DFT results

According to BEEF-vdW, Sr3Hg2 (P4/mbm) (compare: mixture) has a formation energy calculated with the BEEF-vdW functional of -0.373 eV per atom, a σ(ΔE_f) over the BEEF-vdW ensemble of 0.225 eV per atom, a spread in the energy relative to the mixture of competing phases of 12 meV/atom and a fraction of the ensemble in which it is lower in energy than the mixture of competing phases of 75 %. According to BEEF-vdW, Ag2SiS3 (P2_1/c, No. 14) (compare: mixture) has a formation energy calculated with the BEEF-vdW functional of -0.391 eV per atom, a σ(ΔE_f) over the BEEF-vdW ensemble of 0.069 eV per atom, a spread in the energy relative to the mixture of competing phases of 8 meV/atom and a fraction of the ensemble in which it is lower in energy than the mixture of competing phases of 11 %. At the BEEF-vdW level, Sc5Pt2Bi (I4/mcm) (compare: mixture) shows a formation energy calculated with the BEEF-vdW functional of -0.827 eV per atom, a σ(ΔE_f) over the BEEF-vdW ensemble of 0.155 eV per atom, a spread in the energy relative to the mixture of competing phases of 36 meV/atom and a fraction of the ensemble in which it is lower in energy than the mixture of competing phases of 18 %.